Simulation summary

Within HSE06, an Al-on-Sn substitution next to an Al-on-Sn substitution in tetragonal rutile SnO2 (most stable geometry for each charge state) (remark: the pair may not be bound; the supercell may bias an open shell's anisotropy; not checked against measurements) is found to have a transition level above the valence band top at a hydrostatic volume change of -1.5% (-1/-2) of 1.546 eV, a transition level above the valence band top at a hydrostatic volume change of +1.5% (-1/-2) of 1.535 eV, a transition level above the valence band top at -2% biaxial strain in the (001) plane (-1/-2) of 1.553 eV, a transition level above the valence band top at +2% biaxial strain in the (001) plane (-1/-2) of 1.523 eV, a transition level above the valence band top at -1% strain under uniaxial stress along [100] in the most favourable orientation (-1/-2) of 1.546 eV and a transition level above the valence band top at +1% strain under uniaxial stress along [100] in the most favourable orientation (-1/-2) of 1.542 eV.

the reaction Ni(tmeda)* → Ni(CH3N(CH3)CH2CHN(CH3)CH3)* + H* on Ni/Si-terminated NiSi(010) (axes b < a < c) (tmeda: tetramethylethylenediamine) was studied in harmonic transition-state theory on optB88-vdW//rev-vdW-DF2 (remark: the same calculation in rev-vdW-DF2 missed its lab check on barriers; the barrier may be too low, as DFT didn't follow the whole path; the barrier may be far too high, as the path may not begin at the reactant's lowest pose), where its log10 of the forward rate constant in s⁻¹ (200 °C) equals 3.4, its log10 of the forward rate constant in s⁻¹ (300 °C) equals 5.6, its log10 of the forward rate constant in s⁻¹ (400 °C) equals 7.1 and its log10 of the backward rate constant in s⁻¹ (300 °C, per site at unit coverages) equals 0.7.

Vacancy-mediated migration of Mn in NbN in P-6m2 (replacing niobium, with a niobium-site vacancy as its partner) was studied in r2SCAN (remark: not checked against measurements), where its solute-vacancy binding energy (positive if they attract) equals 0.22 eV.

The recoil ejection of AlF2 from the surface of F-modified Al(110) (4.4 F nm⁻² added to the bare surface) (AlF2 with 2 Al-F bonds to the surface given a translational kick straight out along the normal, its Al starting 1.43 Å under the highest atom, in a 0.90 nm² cell at 0 K) was studied in r2SCAN+rVV10 on r2SCAN geometries (remark: the same calculation in r2SCAN missed its lab check on differences between elements' cohesive energies), where its frozen-atom removal energy (to take neutral AlF2 far away with every atom frozen) equals 4.60 eV.